Calculated properties

We ran r²SCAN on Rh2NiSc3 (space group P4/mmm) and found that its mean atoms-in-molecules (AIM) charge on Sc is 1.54 e, its mean atoms-in-molecules (AIM) charge on Ni is -1.42 e and its mean atoms-in-molecules (AIM) charge on Rh is -1.60 e.
We ran r²SCAN on Mg2YCa2 (space group Cmmm) and found that its mean atoms-in-molecules (AIM) charge on Ca is 0.90 e, its mean atoms-in-molecules (AIM) charge on Y is 0.89 e and its mean atoms-in-molecules (AIM) charge on Mg is -1.35 e.
When LaRhPdSnAs (space group P4/nmm) is calculated with r²SCAN, the mean atoms-in-molecules (AIM) charge on La is 1.61 e, the mean atoms-in-molecules (AIM) charge on Rh is -0.61 e, the mean atoms-in-molecules (AIM) charge on Pd is -0.76 e, the mean atoms-in-molecules (AIM) charge on Sn is 0.13 e and the mean atoms-in-molecules (AIM) charge on As is -0.37 e.
We ran r²SCAN on In2Rh2La (space group P4/nmm) and found that its mean atoms-in-molecules (AIM) charge on La is 1.63 e, its mean atoms-in-molecules (AIM) charge on Rh is -1.04 e and its mean atoms-in-molecules (AIM) charge on In is 0.22 e.